Formula  Space group  Theory  Interband ε$_2$ at 0.5 eV  Interband ε$_2$ at 0.75 eV  Interband ε$_2$ at 1 eV  Interband ε$_2$ at 1.25 eV  Interband ε$_2$ at 1.5 eV  Interband ε$_2$ at 2 eV
Mn$_2$Ni$_3$P  R$\bar{3}$m  r2SCAN meta-GGA  48  37  51  36  28  24